First-principles data

aqueous cleavage of the Ti-N bond of Ti(OH)3-NHTi(OH)3 (a cluster model of the oxidised surface of a nitride of Ti) by HO2⁻ (keeping its O-O bond), plus 3 explicit H2O, etchant conc. 1 M, route beginning with attachment of the incoming group to the metal by LC-ωPBE-D3(BJ)/SMD//B3LYP-D4 (remark: this method missed its lab check; includes the metal's uptake of water; the metal may hold too few waters; forms with a further bridge, which can be much lower, were left out) => ΔG of the reactant complex vs. separated reactants (25 °C) -56.8 kJ/mol, ΔG‡(TS1) vs. separated reactants (Ti–O formation, 25 °C) -35.6 kJ/mol, ΔG for forming the first intermediate, with the bond unbroken and a new non-water ligand on the metal, from the separate reactants at 25 °C -48.3 kJ/mol, Gibbs free energy change from the isolated reactants to the second transition state (involving 2 H transfers) at 25 °C -33.6 kJ/mol, Gibbs free energy change at 25 °C from the separated reactants to the second intermediate, with the bond intact and a new non-water ligand on the metal center -55.0 kJ/mol, Gibbs free energy change from the isolated reactants to transition state 3 (titanium–nitrogen bond scission) at 25 °C -49.0 kJ/mol
the aqueous cleavage of the Ge-H bond of GeH(SiH3)F-H (a cluster model of SiGe) by F⁻, 3 further explicit waters, etchant at 1 mol/L, associative path by r2SCAN-D4/SMD//B3LYP-D4 (remark: this method missed its lab check) => ΔG of the reactant complex vs. separated reactants (25 °C) 31.6 kJ/mol, free energy of activation from the separated reactants to the first transition state at 25 °C (Ge–O bond formation with 2 hydrogen transfers) 48.5 kJ/mol, ΔG of the adduct intermediate with respect to the separate reactants at 25 °C 31.3 kJ/mol, Gibbs energy of the second transition state relative to the separated reactants (Ge-F forms, Ge-H breaks and 2 H transfers, 25 °C) 119.2 kJ/mol, ΔG(separated reactants → product complex) at 25 °C -11.5 kJ/mol
the aqueous cleavage of the Si-Si bond of SiHF-Si on an edge of a ten-atom cage cut from silicon and capped with H, as on a (100) face (a cluster model of silicon) by HF, 3 further explicit waters, etchant at 1 mol/L, associative path by r2SCAN-D4/SMD//B3LYP-D4 (remark: this method missed its lab check) => ΔG of the reactant complex vs. separated reactants (25 °C) 26.6 kJ/mol, free energy of intermediate 1 (adduct) at 25 °C with respect to the separated reactants 30.8 kJ/mol, free energy of the Si–Si cleavage transition state TS2 at 25 °C relative to the reactants at infinite separation 72.7 kJ/mol, relative Gibbs energy ΔG of INT2 (bond cleaved, incoming group bound to the central atom, 25 °C, separated reactants as zero) 59.7 kJ/mol, ΔG(separated reactants → product complex) at 25 °C -48.2 kJ/mol
aqueous-phase Si–Cl hydrolysis of SiH3-Cl by H2O, 3 additional explicit water molecules, pure water, associative mechanism by LC-ωPBE-D3(BJ)/SMD//B3LYP-D4 (remark: this method missed its lab check) => ΔG of the reactant complex vs. separated reactants (25 °C) 19.1 kJ/mol, ΔG of the adduct intermediate with respect to the separate reactants at 25 °C 16.1 kJ/mol, ΔG_TS2 (Si-Cl breaking + H transfer, T = 25 °C, relative to the free reactants) 22.1 kJ/mol, ΔG(separated reactants → product complex) at 25 °C -2.0 kJ/mol
Si–H bond cleavage in the silicon cluster model Si(SiH3)F2-H by HF2⁻ in aqueous solution, 3 additional explicit water molecules, 1 M etchant, associative mechanism by DLPNO-CCSD(T)/CBS//B3LYP-D4 plus ωB97M-V/SMD solvation (remark: this method missed its lab check) => ΔG of the reactant complex vs. separated reactants (25 °C) 18.6 kJ/mol, ΔG‡(TS1) vs. separated reactants (Si–F formation, 25 °C) 19.1 kJ/mol, free energy of intermediate 1 (adduct) at 25 °C with respect to the separated reactants -1.0 kJ/mol, Gibbs energy change from the separated reactants to transition state 2 (formation of the Si–F bond accompanied by hydrogen transfer) at 25 °C 41.8 kJ/mol, Gibbs free energy change from the separated reactants to the second intermediate, an adduct, at 25 °C 40.1 kJ/mol, Gibbs energy of the third transition state relative to the separated reactants (Si-H breaks and H transfer, 25 °C) 43.2 kJ/mol
the aqueous cleavage of the Sc-O bond of ScF2(H2O)-OSc(OH)2(H2O) (a cluster model of Sc2O3) by OH⁻, 3 further explicit waters, etchant at 1 mol/L, hydrolysis by ωB97M-V/C-PCM//B3LYP-D4 (remark: this method missed its lab check; includes the metal's uptake of water; the metal may hold too few waters; forms with a further bridge, which can be much lower, were left out) => ΔG of the reactant complex vs. separated reactants (25 °C) -153.5 kJ/mol, ΔGTS relative to the free reactants for Sc–O bond scission at 25 °C -91.9 kJ/mol, ΔG(separated reactants → product complex) at 25 °C -99.3 kJ/mol
the aqueous cleavage of the Si-O bond of Si(CH3)3-OSiH3 (a cluster model of a low-k organosilicate) by acid hydrolysis with H3O⁺, 3 further explicit waters, etchant at 1 mol/L, direct path with no adduct by DLPNO-CCSD(T)/CBS//B3LYP-D4 plus ωB97M-V/SMD solvation (remark: this method missed its lab check; probably too high, as the hydronium must stay beside the bond) => ΔG of the reactant complex vs. separated reactants (25 °C) 40.3 kJ/mol, ΔG(separated reactants → TS, 25 °C) for concerted Si–O bond formation and cleavage with 2 H transfers 99.5 kJ/mol, ΔG(separated reactants → product complex) at 25 °C 53.3 kJ/mol
the aqueous cleavage of the Si-Cl bond of SiH2(SiH3)-Cl (a cluster model of silicon after a halogen's etch) by water (helped by HF), 3 further explicit waters, etchant at 1 mol/L, associative path by ωB97M-V/C-PCM//B3LYP-D4 (remark: this method missed its lab check) => ΔG of the reactant complex vs. separated reactants (25 °C) 29.0 kJ/mol, ΔG of the adduct intermediate with respect to the separate reactants at 25 °C 25.1 kJ/mol, ΔG_TS2 (Si-Cl breaking + H transfer, T = 25 °C, relative to the free reactants) 35.3 kJ/mol, ΔG(separated reactants → product complex) at 25 °C 19.2 kJ/mol
Si-O cleavage by aqueous acetic acid in a Si(OH)2F-OSiH3 cluster representing SiO2, 3 additional explicit water molecules, 1 M etchant, associative mechanism by ωB97M-V/SMD//B3LYP-D4 (remark: this method missed its lab check) => ΔG of the reactant complex vs. separated reactants (25 °C) 14.5 kJ/mol, free energy of intermediate 1 (adduct) at 25 °C with respect to the separated reactants 49.8 kJ/mol, Gibbs free energy change from the separated reactants to the second intermediate, an adduct, at 25 °C 69.2 kJ/mol, Gibbs free energy change from the isolated reactants to transition state 3 (silicon–oxygen bond scission) at 25 °C 76.7 kJ/mol, ΔG(separated reactants → product complex) at 25 °C 45.9 kJ/mol
Si-O hydrolysis step in acidic wet etching of SiO2 (modeled by the Si(OH)2F-OSiH3 cluster) with aqueous H3O⁺, no further explicit waters, etchant at 1 mol/L, associative path by PBE0-D3(BJ)/SMD//B3LYP-D4 (remark: this method missed its lab check; with so few waters the separated reactants lie too high, so the etchant seems too reactive) => ΔG of the reactant complex vs. separated reactants (25 °C) -0.1 kJ/mol, ΔG_TS1 referenced to the separate reactants (Si–O bond making and H transfer, T = 25 °C) 84.6 kJ/mol, ΔG of the adduct intermediate with respect to the separate reactants at 25 °C 55.4 kJ/mol, Gibbs energy of the Si–O cleavage transition state (TS2) at 25 °C measured from the reactants at infinite separation 81.5 kJ/mol, ΔG(separated reactants → product complex) at 25 °C 36.4 kJ/mol
reaction of the F⁻ anion with GeH(OH)2–SiH3 (model compound for SiGe) that cleaves the Ge–Si linkage in water, 3 additional explicit water molecules, 1 M etchant, associative mechanism by LC-ωPBE-D3(BJ)/SMD//B3LYP-D4 (remark: this method missed its lab check) => ΔG of the reactant complex vs. separated reactants (25 °C) 27.1 kJ/mol, ΔG‡(TS1) vs. separated reactants (Ge–F formation, 25 °C) 47.8 kJ/mol, free energy of intermediate 1 (adduct) at 25 °C with respect to the separated reactants 38.8 kJ/mol, Gibbs energy of the Ge–Si cleavage transition state (TS2) at 25 °C measured from the reactants at infinite separation 149.5 kJ/mol, relative Gibbs energy ΔG of INT2 (bond cleaved, incoming group bound to the central atom, 25 °C, separated reactants as zero) 141.6 kJ/mol, ΔG(separated reactants → H-transfer TS3) at 25 °C 145.9 kJ/mol
NH3-aided breaking of the Si-Si bond by H2O under aqueous conditions in silicon modeled as the cluster SiH(SiH3)2-SiH3, 3 additional explicit water molecules, 1 M etchant, associative mechanism by r2SCAN-D4/SMD//B3LYP-D4 (remark: this method missed its lab check) => ΔG of the reactant complex vs. separated reactants (25 °C) 30.5 kJ/mol, ΔG‡(TS1) vs. separated reactants (Si–O formation, 25 °C) 77.4 kJ/mol, free energy of intermediate 1 (adduct) at 25 °C with respect to the separated reactants 69.1 kJ/mol, free energy of the Si–Si cleavage transition state TS2 at 25 °C relative to the reactants at infinite separation 99.3 kJ/mol, relative Gibbs energy ΔG of INT2 (bond cleaved, incoming group bound to the central atom, 25 °C, separated reactants as zero) 81.9 kJ/mol, ΔG(separated reactants → H-transfer TS3) at 25 °C 76.0 kJ/mol
the aqueous cleavage of the Si-O bond of Si(OSiH3)2(OH)-OSiH3 (a cluster model of SiO2) by HF with HCl, 3 further explicit waters, etchant at 1 mol/L, its parts already together, associative path by r2SCAN-D4/SMD//B3LYP-D4 (remark: this method missed its lab check) => ΔG of the reactant complex vs. separated reactants (25 °C) 20.2 kJ/mol, free energy of activation from the separated reactants to the first transition state at 25 °C (Si–F bond formation with 3 hydrogen transfers) 61.6 kJ/mol, free energy of intermediate 1 (adduct) at 25 °C with respect to the separated reactants 34.8 kJ/mol, Gibbs free energy change from the separated reactants to the second intermediate, an adduct, at 25 °C 43.6 kJ/mol, G(INT3, adduct) − G(separated reactants) at 25 °C 43.4 kJ/mol, ΔG‡ of TS4 (Si–O bond scission) measured from the separated reactants at 25 °C 45.3 kJ/mol
aqueous oxidation of the Si-Si bond of SiF-Si across the dimer of a nine-atom cage cut from Si(100) and capped with H (a cluster model of silicon) by HO2⁻, microsolvated by 3 additional H2O, c(etchant) = 1 mol/L, oxidation in multiple steps by r2SCAN-D4/SMD//B3LYP-D4 (remark: this method missed its lab check) => ΔG of the reactant complex vs. separated reactants (25 °C) 19.3 kJ/mol, ΔG_TS1 referenced to the separate reactants (Si–O bond making and H transfer, T = 25 °C) 31.5 kJ/mol, free energy of intermediate 1 (adduct) at 25 °C with respect to the separated reactants -17.5 kJ/mol, free energy of the Si–Si cleavage transition state TS2 at 25 °C relative to the reactants at infinite separation -0.2 kJ/mol, relative Gibbs energy ΔG of INT2 (bond cleaved, incoming group bound to the central atom, 25 °C, separated reactants as zero) -24.8 kJ/mol, Gibbs energy of the third transition state relative to the separated reactants (Si-O forms, O-O breaks and 2 H transfers, 25 °C) -3.7 kJ/mol
aqueous-phase scission of the indium–antimony bond in In(OH)2(H2O)-SbH2 (a molecular model for InSb) by H3PO4, plus 3 explicit H2O, etchant conc. 1 M, route beginning with attachment of the incoming group to the metal by LC-ωPBE-D3(BJ)/SMD//B3LYP-D4 (remark: this method missed its lab check; includes the metal's uptake of water; the metal may hold too few waters) => ΔG of the reactant complex vs. separated reactants (25 °C) -43.7 kJ/mol, ΔG‡(TS1) vs. separated reactants (In–O formation, 25 °C) -17.1 kJ/mol, ΔG for forming the first intermediate, with the bond unbroken and a new non-water ligand on the metal, from the separate reactants at 25 °C -64.8 kJ/mol, Gibbs free energy change from the isolated reactants to the second transition state (involving 2 H transfers) at 25 °C 35.4 kJ/mol, Gibbs free energy change at 25 °C from the separated reactants to the second intermediate, with the bond intact and a new non-water ligand on the metal center -9.8 kJ/mol, Gibbs free energy change from the isolated reactants to transition state 3 (indium–antimony bond scission) at 25 °C 4.5 kJ/mol
the aqueous cleavage of the Si-Si bond of SiH3-SiH3 (a cluster model of silicon) by water, 3 further explicit waters, in pure water, direct path with no adduct by ωB97M-V/SMD//B3LYP-D4 (remark: this method missed its lab check) => ΔG of the reactant complex vs. separated reactants (25 °C) 18.4 kJ/mol, Gibbs energy of the first transition state relative to the separated reactants (Si-O forms, Si-Si breaks and 2 H transfers, 25 °C) 132.0 kJ/mol, relative free energy of the post-cleavage intermediate carrying a new group on its center (25 °C, sum of isolated reactants set to zero) 108.0 kJ/mol, ΔG(separated reactants → product complex) at 25 °C -57.1 kJ/mol
aqueous cleavage of the Si-Si bond of Si(OH)-Si at a corner of a ten-atom cage cut from silicon and capped with H, as on a (111) face (a cluster model of silicon) by F⁻, 3 additional explicit water molecules, 1 M etchant, associative mechanism by ωB97M-V/SMD//B3LYP-D4 (remark: this method missed its lab check) => ΔG of the reactant complex vs. separated reactants (25 °C) 18.9 kJ/mol, ΔG‡(TS1) vs. separated reactants (Si–F formation, 25 °C) 40.3 kJ/mol, free energy of intermediate 1 (adduct) at 25 °C with respect to the separated reactants 31.8 kJ/mol, relative Gibbs energy ΔG of INT2 (bond cleaved, incoming group bound to the central atom, 25 °C, separated reactants as zero) 45.9 kJ/mol, ΔG(separated reactants → H-transfer TS3) at 25 °C 64.1 kJ/mol, ΔG(separated reactants → product complex) at 25 °C -47.0 kJ/mol
the aqueous cleavage of the Si-O bond of Si(OSiH3)(OH)F-OSiH3 (a cluster model of SiO2) by HF, 3 further explicit waters, etchant at 1 mol/L, associative path by DLPNO-CCSD(T)/CBS//B3LYP-D4 plus ωB97M-V/SMD solvation (remark: this method missed its lab check) => ΔG of the reactant complex vs. separated reactants (25 °C) 27.5 kJ/mol, free energy of activation from the separated reactants to the first transition state at 25 °C (Si–F bond formation with 2 hydrogen transfers) 57.7 kJ/mol, free energy of intermediate 1 (adduct) at 25 °C with respect to the separated reactants 35.7 kJ/mol, relative Gibbs energy of TS2 (hydrogen transfer, 25 °C, separated reactants as zero) 45.3 kJ/mol, Gibbs free energy change from the separated reactants to the second intermediate, an adduct, at 25 °C 42.7 kJ/mol, Gibbs free energy change from the isolated reactants to transition state 3 (silicon–oxygen bond scission) at 25 °C 46.2 kJ/mol
aqueous cleavage of the Si-O bond of Si(OPO(OH)2)(OSiH3)2-OSiH3 (a cluster model of SiO2) by acid hydrolysis with H3O⁺, 3 additional explicit water molecules, 1 M etchant, associative mechanism by PBE0-D3(BJ)/SMD//B3LYP-D4 (remark: this method missed its lab check; probably too high, as the hydronium must stay beside the bond) => ΔG of the reactant complex vs. separated reactants (25 °C) -4.6 kJ/mol, ΔG‡(TS1) vs. separated reactants (Si–O formation, 25 °C) 58.5 kJ/mol, free energy of intermediate 1 (adduct) at 25 °C with respect to the separated reactants 50.9 kJ/mol, relative Gibbs energy of TS2 (hydrogen transfer, 25 °C, separated reactants as zero) 62.3 kJ/mol, Gibbs free energy change from the separated reactants to the second intermediate, an adduct, at 25 °C 62.6 kJ/mol, Gibbs energy ΔG at 25 °C of transition state 3 (silicon–oxygen bond cleavage accompanied by hydrogen transfer) referenced to infinitely separated reactants 63.5 kJ/mol
aqueous-phase reaction of H3PO4, aided by H3O⁺, with the silicon nitride model compound Si(NH2)3-N(SiH3)2 to break the Si–N bond, with 3 extra water molecules treated explicitly, 1 mol L⁻¹ preassembled etchant, via an associative pathway by r2SCAN-D4/SMD//B3LYP-D4 (remark: this method missed its lab check) => ΔG of the reactant complex vs. separated reactants (25 °C) -38.8 kJ/mol, ΔG‡(TS1) vs. separated reactants (Si–O formation, 25 °C) -20.9 kJ/mol, free energy of intermediate 1 (adduct) at 25 °C with respect to the separated reactants -100.7 kJ/mol, Gibbs free energy change from the separated reactants to the second intermediate, an adduct, at 25 °C -82.7 kJ/mol, Gibbs energy ΔG of transition state 3 (silicon–oxygen bond formation) at 25 °C with respect to the reactants at infinite separation -73.5 kJ/mol, G(INT3, adduct) − G(separated reactants) at 25 °C -115.4 kJ/mol
Nb-O hydrolysis step in acidic wet etching of Nb2O5 (modeled by the NbO(OH)2-ONbO(OH)2 cluster) with aqueous H3O⁺, hydrolysis reaction, 3 additional explicit waters, etchant concentration 1 mol/L by LC-ωPBE-D3(BJ)/SMD//B3LYP-D4 (remark: this method missed its lab check; includes the metal's uptake of water; the metal may hold too few waters; forms with a further bridge, which can be much lower, were left out) => ΔG of the reactant complex vs. separated reactants (25 °C) -13.9 kJ/mol, ΔG(separated reactants → product complex) at 25 °C 35.7 kJ/mol
the aqueous cleavage of the Si-O bond of Si(OSi(OH)3)(OH)2-OSi(OH)3 (a cluster model of SiO2) by HF, 3 further explicit waters, etchant at 1 mol/L, associative path by ωB97M-V/SMD//B3LYP-D4 (remark: this method missed its lab check) => ΔG of the reactant complex vs. separated reactants (25 °C) 8.1 kJ/mol, ΔG‡(TS1) vs. separated reactants (Si–F formation, 25 °C) 49.5 kJ/mol, free energy of intermediate 1 (adduct) at 25 °C with respect to the separated reactants 33.5 kJ/mol, relative Gibbs energy of TS2 (hydrogen transfer, 25 °C, separated reactants as zero) 34.4 kJ/mol, Gibbs free energy change from the separated reactants to the second intermediate, an adduct, at 25 °C 30.9 kJ/mol, Gibbs free energy change from the isolated reactants to transition state 3 (silicon–oxygen bond scission) at 25 °C 31.2 kJ/mol
aqueous cleavage of the Sn-O bond of Sn(OH)3-OSi(OH)3 (a cluster model of a silicate of Sn) by water, hydrolysis in pure H₂O, 3 explicit waters in addition to the reactants by ωB97M-V/C-PCM//B3LYP-D4 (remark: this method missed its lab check; includes the metal's uptake of water; the metal may hold too few waters; forms with a further bridge, which can be much lower, were left out) => ΔG of the reactant complex vs. separated reactants (25 °C) -51.1 kJ/mol, ΔG(separated reactants → product complex) at 25 °C -13.0 kJ/mol
Si–O bond cleavage by aqueous F⁻ in the low-k organosilicate cluster model Si(CH3)2(OH)-OH, 3 additional explicit water molecules, 1 M etchant, associative mechanism by PBE0-D3(BJ)/SMD//B3LYP-D4 (remark: this method missed its lab check) => ΔG of the reactant complex vs. separated reactants (25 °C) 20.6 kJ/mol, ΔG‡(TS1) vs. separated reactants (Si–F formation, 25 °C) 84.8 kJ/mol, ΔG of the adduct intermediate with respect to the separate reactants at 25 °C 67.8 kJ/mol, Gibbs energy of the Si–O cleavage transition state (TS2) at 25 °C measured from the reactants at infinite separation 96.7 kJ/mol, ΔG(separated reactants → product complex) at 25 °C 30.0 kJ/mol
the aqueous cleavage of the Si-O bond of SiF3-OSi(OH)2F (a cluster model of SiO2) by acid hydrolysis with H3O⁺, 3 further explicit waters, etchant at 1 mol/L, associative path by PBE0-D3(BJ)/SMD//B3LYP-D4 (remark: this method missed its lab check; probably too high, as the hydronium must stay beside the bond) => ΔG of the reactant complex vs. separated reactants (25 °C) 29.2 kJ/mol, ΔG_TS1 referenced to the separate reactants (Si–O bond making and H transfer, T = 25 °C) 53.2 kJ/mol, free energy of intermediate 1 (adduct) at 25 °C with respect to the separated reactants 39.6 kJ/mol, Gibbs free energy change from the isolated reactants to the second transition state (involving 2 H transfers) at 25 °C 53.0 kJ/mol, Gibbs free energy change from the separated reactants to the second intermediate, an adduct, at 25 °C 53.0 kJ/mol, G(INT3, adduct) − G(separated reactants) at 25 °C 65.1 kJ/mol
breaking of the Si–N bond by two molecules of aqueous HF in a Si(NH2)2(OH)-NHSiH3 cluster representing silicon nitride, with 3 extra water molecules treated explicitly, 1 mol L⁻¹ preassembled etchant, via an associative pathway by r2SCAN-D4/SMD//B3LYP-D4 (remark: this method missed its lab check) => ΔG of the reactant complex vs. separated reactants (25 °C) -18.9 kJ/mol, ΔG‡(TS1) vs. separated reactants (Si–F formation, 25 °C) 2.0 kJ/mol, free energy of intermediate 1 (adduct) at 25 °C with respect to the separated reactants -52.9 kJ/mol, Gibbs free energy change from the isolated reactants to the second transition state (involving 3 H transfers) at 25 °C -49.3 kJ/mol, Gibbs free energy change from the separated reactants to the second intermediate, an adduct, at 25 °C -77.7 kJ/mol, Gibbs energy ΔG of transition state 3 (silicon–fluorine bond formation) at 25 °C with respect to the reactants at infinite separation -53.1 kJ/mol
Si-Si bond cleavage in Si(SiH3)F2-SiH3 (a cluster model of silicon) by NH3 in aqueous solution, 3 additional explicit water molecules, 1 M etchant, associative mechanism by ωB97M-V/SMD//B3LYP-D4 (remark: this method missed its lab check) => ΔG of the reactant complex vs. separated reactants (25 °C) 23.4 kJ/mol, Gibbs energy of the first transition state relative to the separated reactants (Si-N forms and Si-O forms, 25 °C) 60.6 kJ/mol, free energy of intermediate 1 (adduct) at 25 °C with respect to the separated reactants 36.0 kJ/mol, free energy of the Si–Si cleavage transition state TS2 at 25 °C relative to the reactants at infinite separation 90.9 kJ/mol, relative Gibbs energy ΔG of INT2 (bond cleaved, incoming group bound to the central atom, 25 °C, separated reactants as zero) 82.6 kJ/mol, ΔG(separated reactants → product complex) at 25 °C -106.9 kJ/mol
the aqueous cleavage of the Sc-O bond of Sc(OH)F(H2O)-OSc(OH)2(H2O) (a cluster model of Sc2O3) by OH⁻, 3 further explicit waters, etchant at 1 mol/L, hydrolysis by PBE0-D3(BJ)/SMD//B3LYP-D4 (remark: this method missed its lab check; includes the metal's uptake of water; the metal may hold too few waters; forms with a further bridge, which can be much lower, were left out) => ΔG of the reactant complex vs. separated reactants (25 °C) -74.4 kJ/mol, ΔGTS relative to the free reactants for Sc–O bond scission at 25 °C -36.9 kJ/mol, ΔG(separated reactants → product complex) at 25 °C -46.2 kJ/mol
aqueous cleavage of the Ge-Si bond of Ge(OSiH3)(SiH3)2-SiH3 (a cluster model of SiGe under its native oxide) by HF, direct reaction in 1 M etchant without forming an adduct, 3 extra explicit solvent waters by ωB97M-V/SMD//B3LYP-D4 (remark: this method missed its lab check) => ΔG of the reactant complex vs. separated reactants (25 °C) 29.7 kJ/mol, Gibbs energy of activation Δ‡G with respect to the separate reactants (Ge-F forms as Ge-Si breaks, transfer of 3 H, T = 25 °C) 153.5 kJ/mol, ΔG(separated reactants → product complex) at 25 °C -3.9 kJ/mol
the aqueous cleavage of the Si-O bond of Si(OH)3-OSiH3 (a cluster model of SiO2) by acetic acid, 3 further explicit waters, etchant at 1 mol/L, associative path by r2SCAN-D4/SMD//B3LYP-D4 (remark: this method missed its lab check) => ΔG of the reactant complex vs. separated reactants (25 °C) 9.9 kJ/mol, ΔG‡(TS1) vs. separated reactants (Si–O formation, 25 °C) 67.1 kJ/mol, ΔG of the adduct intermediate with respect to the separate reactants at 25 °C 61.5 kJ/mol, ΔG(separated reactants → product complex) at 25 °C 45.3 kJ/mol
aqueous etch step in which water breaks the Si-O bond of the Al-silicate cluster Si(OH)3-OAl(OH)2(H2O) with the aid of H3PO4, 3 additional explicit water molecules, 1 M etchant, associative mechanism by ωB97M-V/SMD//B3LYP-D4 (remark: this method missed its lab check; includes the metal's uptake of water; the metal may hold too few waters; forms with a further bridge, which can be much lower, were left out) => ΔG of the reactant complex vs. separated reactants (25 °C) -16.5 kJ/mol, ΔG‡(TS1) vs. separated reactants (Si–O formation, 25 °C) 44.4 kJ/mol, free energy of intermediate 1 (adduct) at 25 °C with respect to the separated reactants 43.9 kJ/mol, Gibbs free energy change from the separated reactants to the second intermediate, an adduct, at 25 °C 50.6 kJ/mol, ΔG(separated reactants → H-transfer TS3) at 25 °C 54.7 kJ/mol, G(INT3, adduct) − G(separated reactants) at 25 °C 54.3 kJ/mol
the aqueous oxidation of the Si-H bond of SiH(SiH3)2-H (a cluster model of silicon) by HOCl, 3 further explicit waters, etchant at 1 mol/L, one-step oxidation by ωB97M-V/SMD//B3LYP-D4 (remark: this method missed its lab check) => ΔG of the reactant complex vs. separated reactants (25 °C) 29.4 kJ/mol, Gibbs energy of the transition state relative to the separated reactants (Si-O forms, H-O forms, Si-H breaks, O-Cl breaks and 2 H transfers, 25 °C) 149.8 kJ/mol, ΔG(separated reactants → product complex) at 25 °C -316.9 kJ/mol